Ir2 Rh1 (Immm), (001) surface, thickness t = 8.1 Å by HSE (remark: doubtful: it includes the strain energy of another functional's geometry) -> surface energy 3.46 J/m²
Co1 Cr1 (Pmma), (001) surface, thickness t = 8.6 Å by r²SCAN-L (remark: doubtful: it includes the strain energy of another functional's geometry) -> surface energy 3.06 J/m²